DFT results

At the r²SCAN with HSE06 band edges level, Li on Ca's site in Ca2SiB2O7 (P-421m) (remark: further charges may be stable) shows a full width at half maximum of the emission band at room temperature for electron capture at charge 0 of 0.87 eV. At the r²SCAN+rVV10 level, a neutral vacancy on the Br sublattice in Br5InSn2 (I4/mcm, tetragonal) (site 4c at 0 0 0, Br-rich) shows a defect formation enthalpy ΔH_f of 2.66 eV. At the r²SCAN level, the (10-12) surface of CrB2 (P63/mmc) (ending in Cr over B) shows an isotropic surface stress f (tensile positive) of -0.7 N/m. At the r²SCAN level, the (100) surface of Co21Ge2B6 (Fm-3m) (ending in B over 2 Ge and, on the other side, ending in 4 Co over 4 Co and Co5B4) shows a mean surface energy γ of 2.30 J/m2 and a directionally averaged mean tensile surface stress f of 0.9 N/m. According to r²SCAN with HSE06 band edges, Se on Cd's site in CdZn4Se5 (I-4m2) has a full width at half maximum of the emission band at room temperature for electron capture at charge +1 of 0.38 eV. At the r²SCAN+rVV10 level, a (110)-oriented surface of BeCu2GeTe4 (I-4, tetragonal) (CuGeTe2-terminated, with CuBeTe2 beneath, from the bulk band edges) shows an electron affinity χ of 4.92 eV. At the r²SCAN level, the (100) surface of Na3GaB4O9 (P21/m) (ending in Na over 2 O) shows a displacement of surface sodium atoms away from the middle of the slab of -0.01 Å. According to r²SCAN, a (10-11)-oriented surface of rhodium metal (P6_3/mmc, hexagonal) (Rh-terminated, with Rh and Rh beneath) has a mean surface energy γ of 2.44 J/m2 and a directionally averaged mean tensile surface stress f of 2.5 N/m. According to r²SCAN, a neutral As vacancy in LaAsO4 (I41/a) (As-rich) has a defect formation enthalpy ΔH_f of 9.43 eV. According to r²SCAN with HSE06 band edges, Zn on Mg's site in rock-salt MgSe (Fm-3m) has an unpaired electron count at charge +1 of 1 and an unpaired electron count at charge 0 of 0.00. At the HSE06 level, a (331)-oriented surface of antifluorite potassium hexachloroplatinate(IV) (terminated by 2 Cl (out of KCl3), with KCl (out of KCl3) and Pt beneath, from the bulk band edges) shows an ionization energy of 8.11 eV. At the r²SCAN+rVV10 with HSE06 band edges level, substitutional Sr on the Ag site in AgAlMg2Te4 (I-42m, tetragonal) shows a transition level (+1/−1) above E_v of 2.37 eV and a transition level (+1/−1) below E_c of 0.31 eV. According to r²SCAN, a (10-10)-oriented surface of Cu3Sn (P6_3/mmc, hexagonal) (Sn-terminated, with Cu beneath) has an isotropic surface stress f (tensile positive) of 2.3 N/m. According to r²SCAN+rVV10 with HSE06 band edges, a vacancy on the Se sublattice in Pd3Rb2Se4 (Fddd, orthorhombic) (in the growth that favours it most) (remark: further charges may be stable) has a formation energy E_f of the defect with charge 0 for a Fermi level at the top of the valence band of 1.19 eV. According to HSE06, Si on Hf's site next to Ta on Hf's site in HfO2 (Pca21) (remark: some electrons of Si_Hf–Ta_Hf(-4) may be the host's own; the host may rearrange around Si_Hf–Ta_Hf(-4)) has a metastable transition level (−3/−4) above E_v of 5.30 eV, a metastable transition level (−3/−4) below E_c of 0.78 eV, a metastable transition level (−4/−5) above E_v of 5.73 eV and a metastable transition level (−4/−5) below E_c of 0.35 eV. At the r²SCAN+rVV10 level, a (001)-oriented surface of Al2AsBi (I-42d, tetragonal) (terminated by half a plane of Al, with BiAs beneath) shows a displacement of surface aluminum atoms away from the middle of the slab of -1.75 Å. According to r²SCAN+U, the (110) surface of NiCrO4 (Cmcm) (ending in O over Cr and 2 O, from the bulk band edges) has an electron affinity χ of 7.20 eV. At the r²SCAN with HSE06 band edges level, substitutional Li on the Sr site in BaO2Sr (R-3m, rhombohedral) (in the growth that favours it most) shows a formation energy E_f of the defect with charge +1 for a Fermi level at the top of the valence band of 1.39 eV, a formation energy E_f of the defect with charge 0 for a Fermi level at the top of the valence band of 1.96 eV and a formation energy E_f of the defect with charge -1 for a Fermi level at the top of the valence band of 2.77 eV. According to r²SCAN, a (110)-oriented surface of silicon (Si-terminated, with Si beneath) has a vacuum work function of 5.19 eV. In experiments on it, the work function is 4.7 eV (single crystal, (110) face, clean reconstructed surface). At the HSE06 level, a (100)-oriented surface of defect chalcopyrite cadmium gallium selenide (I-4, tetragonal) (Se-terminated, with Se and CdGa2 beneath, from the bulk band edges) shows an ionization energy of 7.08 eV. According to HSE06, a (001)-oriented surface of orthorhombic strontium hafnate (Pnma, orthorhombic) (terminated by 2 O, with O beneath, from the bulk band edges) has an electron affinity χ of 1.25 eV. At the HSE06 level, H at an interstitial site paired with a N-on-B antisite defect in hexagonal boron nitride shows a net spin moment at charge +1 of 0 μ_B, a net spin moment at charge 0 of 1 μ_B and a net spin moment at charge -2 of 1 μ_B. According to r²SCAN+rVV10 with HSE06 band edges, Ga on In's site in BiIn2GaS6 (P21/m) (site 2e at 0.24 0.25 0.78, in the growth that favours it most) has a formation energy E_f of the defect with charge +2 for a Fermi level at the top of the valence band of 0.75 eV, a formation energy E_f of the defect with charge +1 for a Fermi level at the top of the valence band of 0.29 eV, a formation energy E_f of the defect with charge 0 for a Fermi level at the top of the valence band of 0.39 eV and a formation energy E_f of the defect with charge -1 for a Fermi level at the top of the valence band of 3.02 eV. According to HSE06, substitutional Sn on the Nb site in zeta-niobium(V) oxide has a donor level (+1/0) above E_v of 0.62 eV, a donor ionization energy (+1/0) of 3.48 eV, an acceptor ionization energy (0/−1) of 1.07 eV and an acceptor level (0/−1) below E_c of 3.02 eV. According to r²SCAN+rVV10, a (0001)-oriented surface of As2Eu3S8 (R-3c, rhombohedral) (As-terminated, with 3 S beneath) has an isotropic surface stress f (tensile positive) of 1.7 N/m. According to HSE06, a (100)-oriented surface of BaIn2P2 (P2_1/m, monoclinic) (In-terminated, with P beneath, from the bulk band edges) has an ionization energy of 4.65 eV. According to HSE06, Fe on Ga's site next to Li on Ga's site in β-Ga2O3 (C2/m) (remark: another spin is within 0.1 eV) has a net spin moment at charge +2 of 3 μ_B. According to r²SCAN+rVV10, a (10-1)-oriented surface of C8H12Li2N2O13 (P2_1/m, monoclinic) (LiO2-terminated, with H6O2 beneath) has a calculated surface band gap of 2.86 eV. At the r²SCAN level, a (001)-oriented surface of Cu4In2ScTi (P4/mmm, tetragonal) (ScIn-terminated, with 2 Cu beneath) shows a vacuum work function of 3.86 eV. At the HSE06 level, interstitial S in SSe3Sr4 (R-3m, rhombohedral) (remark: further charges may be stable) shows a transition level (0/−2) above E_v of 2.79 eV and a transition level (0/−2) below E_c of 0.30 eV. At the r²SCAN with HSE06 band edges level, Sr vacancy in Sr6Y2Al4O15 (C2) (site 4c at 0.16 0.56 0.97) (remark: further charges may be stable) shows a zero-phonon line for electron capture in charge state -1 of 4.06 eV, a reorganisation energy λ for electron capture by a centre of charge -1 of 1.24 eV, an average vibrational quantum for electron capture by a centre of charge -1 of 57 meV, a lower bound on the electron–phonon coupling strength (Huang–Rhys S) for electron capture at defect charge -1 of 21.6, a classical barrier height E_b for radiationless electron capture at defect charge -1 of 1.61 eV and a peak photon energy emitted if electron capture by the -1 charge state is radiative of 2.82 eV. At the r²SCAN level, a (31-1)-oriented surface of lithium azide (C2/m, monoclinic) (N-terminated, with LiN beneath) shows a displacement of surface nitrogen atoms away from the middle of the slab of 0.02 Å.